r2SCAN+rVV10 predicts that the reaction [C6H5N]H* + RuCp2 → [C6H5N]Ru(C5H5)* + CpH (RuCp2 = bis(cyclopentadienyl)ruthenium) at a full inhibitor layer of aniline (bound by aniline → C6H6N* + ½ H2; 1.9 per nm²) on bare Ru(0001) (1.57 nm² cell) (remark: not checked against measurements) has a transition-state energy (relative to the separated reactants) of 1.65 eV, an activation barrier (from the adsorbed state) of 2.58 eV, a reaction energy (from the separated reactants to the adsorbed products) of 0.99 eV and a reaction energy (from the separated reactants to the separated products) of -0.04 eV.
optB88-vdW//r2SCAN+rVV10 predicts that the reaction MoOF4 → MoOF3* + F* on amorphous Si3N4 with 4.3 NH2 and 4.3 NH per nm² (1.16 nm² cell) (remark: r2SCAN+rVV10 missed its lab check on barriers; its edge-sharing tetrahedra may be unusually reactive; one patch of a glass that a learned potential made; the slab has a lower form) has a transition-state energy (relative to the separated reactants) of -0.43 eV.
HSE06-D3(BJ)//r2SCAN+rVV10 gives the reaction O-H* + Hf(NMe2)4 → O-Hf(NMe2)3* + HNMe2 (Hf(NMe2)4 = tetrakis(dimethylamido)hafnium) at a full inhibitor layer of butylphosphonic acid (bound by BuPO3H2 + OH* → PC4H10O3* + H2O; 0.7 per nm²) on methylated amorphous SiO2 (a model of SiOCH), with 2.8 Si-CH3 and 1.4 OH per nm² (1.45 nm² cell) (remark: not checked against measurements; one patch of a glass that a learned potential made; the slab may have a lower form; the top may be a constrained point on the way into the layer) a transition-state energy (relative to the separated reactants) of -0.43 eV.
rev-vdW-DF2//r2SCAN+rVV10 predicts that the reaction Mo(C6H6)2 → Mo(C6H6)* + C6H6 at a full inhibitor layer of acetylacetone (enol) (bound by Hacac + OH* → C5H7O2* + H2O; 3.6 per nm²), less one molecule per cell, on amorphous Al2O3 with 7.2×10¹⁴ OH/cm² (cell footprint 1.11 nm²) (remark: not checked against measurements; a lower path may exist; a structure isn't fully relaxed; from a constrained structure, not a true saddle; one patch of a glass that a learned potential made; the constraint may raise the top; the slab has a lower form; the true top may be higher) has a transition-state energy (relative to the separated reactants) of 2.03 eV and a shift of the transition-state energy by the inhibitor (inhibited less uninhibited surface, each at its best site) of 0.97 eV.
r2SCAN+rVV10 gives the reaction Ru(dmbd)(CO)3 → Ru(dmbd)(CO)2* + CO* (Ru(dmbd)(CO)3 = tricarbonyl(2,3-dimethylbutadiene)ruthenium) at a full inhibitor layer of acetylacetone (enol) (bound by Hacac → C5H7O2* + ½ H2; 2.7 per nm²), less one molecule per cell, on clean (111) surface of copper (cell footprint 1.48 nm²) (remark: not checked against measurements; from a constrained structure, not a true saddle; the inhibitors move aside, over an unknown barrier) a transition-state energy (relative to the separated reactants) of -0.83 eV and an activation barrier (from the adsorbed state) of 0.21 eV.
HSE06-D3(BJ)//r2SCAN+rVV10 predicts that the reaction O-H* + HfCp(NMe2)3 → O-Hf(C5H5)(NMe2)2* + HNMe2 (HfCp(NMe2)3 = (cyclopentadienyl)tris(dimethylamido)hafnium) at a full inhibitor layer of HCOOH (bound by HCOOH + OH* → CHO2* + H2O; 6.7 per nm²), less one molecule per cell, on amorphous HfO2 with 6.7 OH per nm² (1.19 nm² cell) (remark: not checked against measurements; a lower path may exist; a surface atom is drawn up, over an unknown barrier; one patch of a glass that a learned potential made; other bonds change too; the top may be a constrained point on the way into the layer) has a transition-state energy (relative to the separated reactants) of 1.16 eV and a shift of the transition-state energy by the inhibitor (inhibited less uninhibited surface, each at its best site) of 2.91 eV.
r2SCAN+rVV10 predicts that the reaction MoCp2H2 → MoH(C5H5)2* + H* (MoCp2H2 = bis(cyclopentadienyl)dihydridomolybdenum) at a full inhibitor layer of acetylacetone (enol) (bound by Hacac → C5H7O2* + ½ H2; 2.7 per nm²), less one molecule per cell, on clean (110) surface of tungsten (cell footprint 1.48 nm²) (remark: not checked against measurements; an unconfirmed saddle) has a transition-state energy (relative to the separated reactants) of -2.86 eV and a shift of the transition-state energy by the inhibitor (inhibited less uninhibited surface, each at its best site) of 2.20 eV.